Computed values

PBEsol predicts that WRu₃Al₂ (space group P4/mmm) has a single-crystal elastic constant C33 of 370.6 GPa, a single-crystal elastic constant C44 of 134.3 GPa, a polycrystalline Poisson's ratio ν (Hill average) of 0.304, a speed of sound (longitudinal, polycrystalline) of 5.992 km/s, a S-wave velocity of the polycrystalline material of 3.178 km/s and an elastic Debye temperature θD of 442.1 K.

HSE06 gives Mg₃Ag₄Al (space group I4/mmm) a single-crystal elastic constant C33 of 98.09 GPa, a single-crystal elastic constant C44 of 57.94 GPa and a polycrystalline Poisson's ratio ν (Hill average) of 0.272.

HSE06 gives Zr2InGa2 (space group P4/mbm) a single-crystal elastic constant C33 of 181.7 GPa, a single-crystal elastic constant C44 of 105.4 GPa and a polycrystalline Poisson's ratio ν (Hill average) of 0.229.

PBEsol gives Sr₄Ca₃ (space group I4/mmm) a single-crystal elastic constant C33 of 17.01 GPa, a single-crystal elastic constant C44 of 16.10 GPa and a polycrystalline Poisson's ratio ν (Hill average) of 0.303.

PBEsol gives CuAu-ordered CuInS2 (space group P-4m2) a single-crystal elastic constant C33 of 97.09 GPa, a single-crystal elastic constant C44 of 35.64 GPa and a polycrystalline Poisson's ratio ν (Hill average) of 0.345.

PBEsol gives CsNa₂TaSe₄ (space group I-42m) a single-crystal elastic constant C33 of 24.50 GPa, a single-crystal elastic constant C44 of 4.61 GPa, an ω_max(Γ) of the simulation cell of 272.5 1/cm, a polycrystalline Poisson's ratio ν (Hill average) of 0.347, a speed of sound (longitudinal, polycrystalline) of 2.535 km/s and a S-wave velocity of the polycrystalline material of 1.226 km/s.

PBEsol gives MgCdSSe (space group P4/mmm) a single-crystal elastic constant C33 of 130.4 GPa, a single-crystal elastic constant C44 of 36.30 GPa, a polycrystalline Poisson's ratio ν (Hill average) of 0.274, a speed of sound (longitudinal, polycrystalline) of 5.004 km/s, a S-wave velocity of the polycrystalline material of 2.791 km/s and an elastic Debye temperature θD of 340.0 K.

PBEsol predicts that Sn₄GeTe₅ (space group I4) has a single-crystal elastic constant C33 of 112.3 GPa, a single-crystal elastic constant C44 of 12.00 GPa, a polycrystalline Poisson's ratio ν (Hill average) of 0.240, a speed of sound (longitudinal, polycrystalline) of 3.504 km/s, a S-wave velocity of the polycrystalline material of 2.048 km/s and an elastic Debye temperature θD of 217.2 K. Experimentally, Sn0.8Ge0.2Te (alloy, NaCl type, Fm-3m) has a Debye temperature of 130 K (powder, effective value for Sn atoms, cubic phase, p-type, Mössbauer recoilless fraction).

PBEsol gives ZrTaNb₂ (space group P4/mmm) a single-crystal elastic constant C33 of 191.7 GPa, a single-crystal elastic constant C44 of 29.10 GPa and a polycrystalline Poisson's ratio ν (Hill average) of 0.399.

PBEsol predicts that ScZr₄N₄ (space group I4/m) has a single-crystal elastic constant C33 of 463.9 GPa, a single-crystal elastic constant C44 of 117.2 GPa, a polycrystalline Poisson's ratio ν (Hill average) of 0.239, a speed of sound (longitudinal, polycrystalline) of 7.651 km/s, a S-wave velocity of the polycrystalline material of 4.479 km/s and an elastic Debye temperature θD of 627.3 K.

PBEsol predicts that Sc₄Au₃Sn (space group R-3m) has a single-crystal elastic constant C33 of 159.4 GPa, a single-crystal elastic constant C44 of 27.55 GPa, a polycrystalline Poisson's ratio ν (Hill average) of 0.397, a speed of sound (longitudinal, polycrystalline) of 3.759 km/s, a S-wave velocity of the polycrystalline material of 1.553 km/s and an elastic Debye temperature θD of 193.9 K.

PBEsol predicts that Sr2Pt3Zn6 (space group P-62m) has a single-crystal elastic constant C33 of 86.91 GPa, a single-crystal elastic constant C44 of 22.96 GPa, a polycrystalline Poisson's ratio ν (Hill average) of 0.346, a speed of sound (longitudinal, polycrystalline) of 3.393 km/s, a S-wave velocity of the polycrystalline material of 1.647 km/s and an elastic Debye temperature θD of 205.9 K.